Calculated properties

compound & symmetry & theory & shear modulus [GPa] & Young's modulus [GPa] & observed \\
\hline
W$_5$Si$_3$ & #140 & DFT-r2SCAN & 136 & 353 & - \\
Pb$_2$Pt$_3$Te$_2$ & #59 & r²SCAN+rVV10 & 20 & 52 & - \\
Tb2Te3 & Fddd & DFT-r2SCAN & 22 & 55 & - \\
fcc Ir & - & DFT-r2SCAN & 240 & 594 & shear modulus 200 GPa, Young's modulus 517 GPa \\
NdNiO2 & P4/mmm & DFT-r2SCAN & 82 & 211 & - \\
ReZrSi & #189 & DFT-r2SCAN & 139 & 345 & - \\
InCu$_6$O$_8$ & #225 & DFT-r2SCAN & 41 & 114 & - \\
MgV3O9 & C2/c & r²SCAN+U & 18 & 44 & - \\
InHgPSe & #160 & DFT-r2SCAN & 23 & 62 & - \\
Sr$_4$Se$_3$ & #166 & r²SCAN+rVV10 & 19 & 49 & - \\
CrDy$_3$O$_6$ & #148 & DFT-r2SCAN & 67 & 176 & - \\
Be$_3$Ti$_5$ & #123 & DFT-r2SCAN & 76 & 190 & - \\
MnVP & #62 & DFT-r2SCAN & 115 & 284 & - \\
TiZr$_2$N$_2$ & #12 & DFT-r2SCAN & 123 & 307 & - \\
GaCuGeS$_4$ & #82 & r²SCAN+rVV10 & 35 & 86 & - \\
GaInTe$_3$ & #9 & DFT-r2SCAN & 14 & 36 & - \\
Sc$_3$N$_2$S & #194 & DFT-r2SCAN & 124 & 298 & - \\
Ga$_2$Au & #225 & DFT-r2SCAN & 19 & 53 & - \\
CaV$_2$O$_{10}$P$_2$ & #43 & r²SCAN+U & 74 & 185 & - \\
Al$_8$Cr$_4$Tm & #139 & DFT-r2SCAN & 87 & 201 & - \\
CoAgF$_5$ & #15 & r²SCAN+U & 21 & 52 & - \\
Bi$_4$GeTe$_7$ & #164 & r²SCAN+rVV10 & 21 & 51 & - \\
Ca2ZrO4 & Pbca & DFT-r2SCAN & 64 & 165 & - \\
VNb$_4$SrO$_{12}$ & #1 & r²SCAN+U & 53 & 136 & - \\